First-principles data

formula & symmetry & system & functional & remark & result \\
\hline
α-quartz silicon(IV) oxide & - & complex formed by a tin-on-silicon substitution and an oxygen vacancy, total magnetic moment 1 μB for q = -1 and 0 μB for q = -2 & HISS + one-dimensional multiphonon theory with HSE06 coupling & the same atoms are lower as another defect; the repulsion is overstated; such values missed their lab check badly, and real capture can be far faster & electron-capture cross section of the -1 charge state at 300 K, direct multiphonon process 3.6e-20 cm² \\
gas-phase dissociative ionization e⁻ + Ru(acac)(cod) → Ru(acac) + cod⁺ + 2 e⁻ & - & acac: acetylacetonato, cod: 1,5-cyclooctadiene & ωB97M-V//ωB97X-D3(BJ) & not checked against measurements; a ground state's spin is unsure & 0 K thermochemical threshold energy 12.22 eV \\
non-crystalline InGaZnO$_4$ & - & Ga atom (bonded to 4 O; 3.59 Å from the defect) at an O vacancy holding one H (charge +1; as H on metal; the missing O was bonded to 3 In and 1 Ga; nearest metals In at 2.2 Å, Ga at 2.3 Å, In at 2.3 Å, In at 2.7 Å and Ga at 3.6 Å) & LAK on r2SCAN geometries & such values missed their lab check; a learned potential made the glass & C_Q(⁷¹Ga) -9.3 MHz \\
2×1-reconstructed clean Si(001) surface at −3.0% biaxial in-plane strain & - & reaction PH3(g) → PH2* + H* (dissociative adsorption) at the two atoms of one dimer (bare Si and bare Si), 2.22 nm² surface cell & HSE06-D3(BJ)//r2SCAN+rVV10 & not checked against measurements & adsorption energy before reaction, E(adsorbed) − E(separated) -1.47 eV; reaction energy relative to the separated reactants -2.38 eV \\
Zn-substituted m-phase Hf$_{0.5}$Zr$_{0.5}$O$_2$ (P21/c) with a Zn cation fraction of 3.12% and a compensating O-vacancy fraction of 1.56% & - & polar-phase (001) in-plane lattice, ε$_∥$ = +2%, this phase in its lowest-energy epitaxial orientation, single quasirandom Zr$_{16}$Hf$_{15}$ZnO$_{63}$ supercell & DFT (LDA) & not checked against measurements & one third of the trace of the static dielectric tensor at fixed strain 18.2; static permittivity normal to the film at fixed strain, with its long axis in the film's plane and its twofold axis in the film's plane 20.5; average high-frequency dielectric constant ε$_∞$ 5.08; lowest principal static κ at fixed strain 15.4; intermediate principal static dielectric constant at constant strain 18.6; largest principal static relative permittivity ε^S 20.6 \\
isolated Mo⁰–Ta⁰ atom pair & - & lowest electronic state located, positive if the negative end points away from Ta & scalar-relativistic r2SCAN & - & dipole moment μ at an interatomic distance of 0.35 Å -1.11 D; dipole moment μ at an interatomic distance of 0.4 Å -1.15 D; dipole moment μ at an interatomic distance of 0.45 Å -0.32 D; dipole moment μ at an interatomic distance of 0.5 Å 2.16 D; dipole moment μ at an interatomic distance of 0.6 Å -2.91 D; dipole moment μ at an interatomic distance of 0.7 Å -6.02 D \\
dipolar dissociation (DD) channel e⁻ + MoO$_2$I → I⁻ + [MoO$_2$]⁺ + e⁻ (gas phase) & - & - & CCSD(T)//ωB97X-D3(BJ) & not checked against measurements; some of this molecule's thresholds have a large triples correction & 0 K thermochemical threshold energy 8.77 eV \\
polar orthorhombic (Pca21) HfO2 with La on 12.5% of the cation sites and Nb on 12.5% of the cation sites & - & stress-free, one quasi-random Hf24La4Nb4O64 cell, uniform polarization reversal with oxygen crossing the cation planes, through Pbcm & r2SCAN+rVV10 & - & transition-state cell volume normalised by the number of cation sites 33.93 Å³; calculated energy band gap (at the transition state) 3.3 eV \\
SiF$_4$ on fluorinated monoclinic HfO$_2$(001) with F_br at 7.6 nm⁻² & - & molecularly adsorbed at 0.95 per nm² & HSE06-D3//r2SCAN+rVV10 & not checked against measurements; one of several forms of this termination; the surface is metastable, as it has a lower form; at best metastable, as a reacted form is lower in r2SCAN+rVV10 & adsorption energy (negative if bound) -1.03 eV \\
H$_2$O$_2$ + Sc(OH)$_2$(NHSc(OH)$_2$(H$_2$O))(H$_2$O) → Sc(OH)$_2$(OOH)(H$_2$O) + Sc(OH)$_2$(NH$_2$)(H$_2$O) in aqueous solution & - & undissociated species, c = 1 mol/L, pure H2O as implicit solvent only & r2SCAN-D4/SMD//B3LYP-D4 & checked against only a few measurements & ΔG of reaction (25 °C) -65.5 kJ/mol \\
amorphous Al$_2$O$_3$ with a surface OH density of 7.2 nm⁻² & - & surface O atom (bonded to 3 Al; accepting an H bond from O; 2.9 Å below the adsorbate-free surface's top heavy atom) beside reacted MeSO3H (split into CH3O3S (on Al) and H (on O)), θ = 0.90 nm⁻² & HSE06 ΔSCF on r2SCAN+rVV10 geometries & its lab check passed, but had no case like this; one small patch, and a learned potential made the glass; the surface is metastable, as it has a lower form; other products may be lower & oxygen 1s ionisation energy referred to the adsorbate-free surface's vacuum level after calibration against a single measured line 536.23 eV; O 1s chemical shift referenced to the substrate's own O 1s line 0.24 eV \\
the aqueous conversion of [Cu(H2NSO3)(H2O)5]⁺ (octahedral, doublet, ligand bound by 1 amide N) to [Cu(H2NSO3)(H2O)4]⁺ (square pyramidal, doublet, ligand bound by 1 amide N) & - & balanced by liquid water; ligand, in any protonation state: sulfamate & LC-ωPBE-D3(BJ)/SMD//B3LYP-D4 with no outer waters & not checked against measurements & standard Gibbs free energy change at 25 °C 0.3 kJ/mol \\
gas-phase dissociative electron attachment e⁻ + PH2(OSiMe3) → PH(OSiMe3) + H⁻ & - & - & B2GP-PLYP-D3(BJ)//ωB97X-D3(BJ) & not checked against measurements & 0 K thermochemical threshold energy 2.64 eV \\
gas-phase dissociative ionization e⁻ + Si(nPr)Cl2 → Si(nPr)Cl⁺ + Cl + 2 e⁻ & - & - & CCSD(T)//ωB97X-D3(BJ) & not checked against measurements & 0 K thermochemical threshold energy 11.61 eV \\
ethylenediamine-assisted reaction Ge(SiH$_3$)(OH)$_2$-SiH$_3$ + H2O (aq, Ge-Si cleavage, SiGe cluster model) & - & explicit solvation by 3 further H2O, 1 mol dm⁻³ etchant, by an associative mechanism & ωB97M-V/SMD//B3LYP-D4 & this method missed its lab check; in ωB97M-V/SMD it lies below a neighboring minimum, so is no barrier from that side & G$_{rel}$ of the Ge–O bond-forming, H-transfer transition state TS1 (25 °C, zero at separated reactants) 39.7 kJ/mol \\
O-vacancy defect near the interface between Al$_2$O$_3$ and Al$_{0.25}$Ga$_{0.75}$N(0001) & - & 1.1 Å into the amorphous Al2O3 from interface 1, the Ga face, (0001), of Al0.25Ga0.75N against Al2O3, total charge +1, reaction: H in the O vacancy → the vacancy + H on a nearby anion & HISS & one path at one site in one model; no saddle lies above both ends; not checked against measurements & ΔE‡ (forward) 2.44 eV \\
WOCl$_3$ → WCl$_3$ + O (gas phase) & - & - & B2GP-PLYP-D3(BJ)//ωB97X-D3(BJ) & not checked against measurements & bond cleavage energy at 0 K 7.27 eV \\
gaseous Rh(C5Me5) & - & name: (pentamethylcyclopentadienyl)rhodium & r2SCAN-D4//ωB97X-D3(BJ) & the singlet is spin-contaminated, so the true gap is probably about twice this & singlet energy relative to the triplet (without ZPE) 0.21 eV \\
the reactant complex of the gas-phase abstraction Ni(acac)2 + Cl → Ni(CH3C(O)CHC(CH2)O)(acac) + HCl & - & quartet; acac: acetylacetonate & ωB97X-V & - & r(C–H) of the scissile bond 1.10 angstrom; Mayer bond order of the reaction's scissile C–H bond 0.95; distance between the Cl and H atoms that become bonded in the reaction 3.82 angstrom; Cl–H Mayer BO (bond made in the reaction) 0.00 \\
one In atom on free-standing monolayer 1T-PtS2 with two S vacancies, one in each face and as close as they can be & - & at the transition state for passing through & r2SCAN+rVV10 & - & magnitude of z relative to the sheet midplane 1.23 angstrom; Bader partial charge of indium 0.96 e; In magnetic moment (Hirshfeld) 0.01 μB; spin moment of the whole cell (N↑ − N↓) 1 μB; minimum In–Pt distance 2.57 angstrom; sheet deformation energy 2.29 eV \\
tantalum heminitride & P$\bar{3}$1m & vacancy-mediated migration of tin, occupying the Ta lattice site, associated with a missing Ta atom & DFT-r2SCAN & this method missed its lab check & activation energy of diffusion at a fixed vacancy concentration 3.37 eV \\
ZrO$_2$ in the polar orthorhombic Pca2_1 structure with La replacing 6.25% and Si replacing 3.12% of the cations, charge-balanced by vacancies on 1.56% of the O sites & - & fully relaxed, one Zr$_{29}$La$_2$SiO$_{63}$ SQS, uniform switching through the tetragonal P4_2/nmc structure & DFT (LDA) & not checked against measurements; probably an upper bound & polarization reversal barrier 25.4 meV per formula unit \\
isolated C⁰–Os⁰ atom pair & - & collision: head-on, energy: CM frame, electronic state: lowest found & scalar-relativistic CCSD(T) & not checked against measurements; lacks spin-orbit coupling, which matters here & internuclear separation at closest approach for E = 1 eV 1.289 angstrom; internuclear separation at closest approach for E = 3 eV 1.255 angstrom; internuclear separation at closest approach for E = 10 eV 1.169 angstrom; internuclear separation at closest approach for E = 30 eV 1.031 angstrom; internuclear separation at closest approach for E = 100 eV 0.836 angstrom \\
layered hexagonal (held flat) GaN with Dy on 33.3% of the cation sites & - & stress-free, one quasi-random Ga32Dy16N48 cell & HSE06 on r2SCAN+rVV10 geometries & not checked against measurements & energy relative to the wurtzite phase 268.1 meV per formula unit \\